| Crystal | Method | Remark | Adsorption energy from the free atom (negative if bound) [eV] |
|---|---|---|---|
| single Ti atom adsorbed on Si(111) with a monolayer of F (one atop each top-layer Si atom) | r2SCAN+rVV10 | this method missed its lab check on metal adatoms; the adatom is metastable, as it's lower once it enters or rearranges the surface; an idealized termination | -2.709 |
| Pt/wurtzite ZnO(101̄0) (single adatom, bare surface) | DFT-PBEsol | the same calculation in r2SCAN+rVV10 missed its lab check on metal adatoms; the adatom is metastable, as it's lower once it enters or rearranges the surface | -3.159 |
| Cl adatom on Cu(110) | DFT-PBEsol | not checked against measurements | -3.758 |
| single Ru adatom on a 2-ML pseudomorphic Mo film on Ru(0001) | r2SCAN+rVV10 | this method missed its lab check on metal adatoms; a lower site may have been missed; the adatom is partly embedded, or the surface buckles under it; the added element's arrangement is assumed | -5.884 |
| B adatom on Al(110) | RPBE | not checked against measurements | -5.167 |
| B adatom on Ti(0001) | RPBE | not checked against measurements; the adatom is metastable, as it's lower once it enters or rearranges the surface | -5.205 |
| Ge adatom on W(110) | RPBE | not checked against measurements | -4.634 |
| single Co atom adsorbed on monolayer MoSe₂ | HSE06+D3(BJ)//r2SCAN+rVV10 | the same calculation in r2SCAN+rVV10 missed its lab check on metal adatoms | -1.209 |
| Cr adatom on Ta(110) | DFT-PBEsol | the same calculation in r2SCAN+rVV10 missed its lab check on metal adatoms | -3.570 |
| one Mn adatom on a bare (010)-oriented NiSi surface (Pnma cell with its shortest axis along b) | RPBE | the same calculation in r2SCAN+rVV10 missed its lab check on metal adatoms; the thin slab distorts; the surface is metastable, as it has a lower form | -3.407 |
| a single Mo adatom on Ag(111) under 3% of biaxial tension | r2SCAN+rVV10 | this method missed its lab check on metal adatoms | -1.940 |
| single Ta atom adsorbed on monolayer WSe₂ | DFT-PBEsol | the same calculation in r2SCAN+rVV10 missed its lab check on metal adatoms; a closer site of lower spin may have been missed; the adatom is metastable, as it's lower once it enters or rearranges the surface | -2.358 |
| a single Bi adatom on graphene | rev-vdW-DF2 | the same calculation in r2SCAN+rVV10 missed its lab check on metal adatoms | -0.186 |